First-principles data

1. Ir diffusion in bulk hcp Ru: RPBE (remark: the same calculation in r2SCAN missed its lab check) migration energy of the substitutional iridium–ruthenium vacancy complex 2.40 eV